First-principles data

crystal	space group	method	remark	Bi6Se4S2Te3–Sb6Se4S2Te3 mixing energy (P-1 endmembers as reference) [meV/atom]
Bi4Sb2Se4S2Te3	P-1	DFT-r2SCAN	doubtful: it includes the strain energy of another functional's geometry	-3.006